Simulation summary

| Compound | Symmetry | Case | Theory | Remark | Result |
|---|---|---|---|---|---|
| HMnCl3 | P-1, triclinic | - | r2SCAN+rVV10 | not the ground state | unit-cell edge length a 3.642 Å; b lattice parameter 7.054 Å; cell length c 8.639 Å; ρ 2.630 g/cc; ⟨dNN⟩ 1.940 Å; average spacing between adjacent layers 6.122 Å |
| RuPt7Al8 | Pm-3m, cubic | - | PBEsol+DMFT | - | largest long-lived d-shell local moment in the paramagnetic state 0.224 μB; largest instantaneous d-shell magnetic moment 1.376 μB; effective mass enhancement 1.072 |
| CaSc2Pt3 | P4/mmm, tetragonal | Y_Ca, on 1 of 4 sublattice sites | SCAN+rVV10 | - | density of electronic states g(E) within roughly 0.4 eV on either side of the Fermi level 0.478 states/eV per atom |
| (010)-oriented Sc5GaN6 surface | C2/m, monoclinic | 9.4 Å thick layer | DFT-LDA | - | ionization potential (IP) 3.94 eV |
| (100)-oriented CaFeO2Cl surface | C2/m, monoclinic | 18.7 Å thick layer | HSE06 hybrid DFT | not the ground state | magnetization M 0.90 μ_B/atom |
| (010)-oriented AuCuSn3 surface | P-1, triclinic | 13.8 Å thick layer | HSEsol | - | density of electronic states g(E) within roughly 0.2 eV on either side of the Fermi level 0.378 states/eV per atom |
| V3Ru5 | Pbam, orthorhombic | Hf_V (8-fold site), on 1 of 12 sublattice sites | r2SCAN meta-GGA | - | unit-cell edge length a 5.236 Å; b lattice parameter 10.12 Å; cell length c 4.131 Å; ⟨dNN⟩ (dopant site, 8-fold coordination) 2.611 Å; per-atom volume change ΔV/V0 1.723 % |
| galena (PbS) | Fm-3m | Y substituting for Pb, 1 in 16 | HSE06 hybrid DFT | doubtful: it includes the strain energy of another functional's geometry | ΔE_sub -3.37 eV |
| Ta2WMo3N4 | P4mm, tetragonal | - | BEEF-vdW | - | density of electronic states g(E) within roughly 0.2 eV on either side of the Fermi level 0.304 states/eV per atom |
| ZnTeMoO6 | P21212, orthorhombic | atomically thin sheet, 2-layer-thick film | r2SCAN+D3(BJ) | - | electron affinity χ 4.86 eV |
| Ni5AsTe2 | I4/mmm, tetragonal | atomically thin sheet, 1-layer | r2SCAN+rVV10 | - | formation energy from the elements -0.14 eV per atom |
| tetragonal spinel ZnV2O4 | - | - | HSE12 | not the ground state; doubtful: this method may have relaxed the cell to another structure than the given one | density of electronic states g(E) within roughly 0.4 eV on either side of the Fermi level 0.000 states/eV per atom |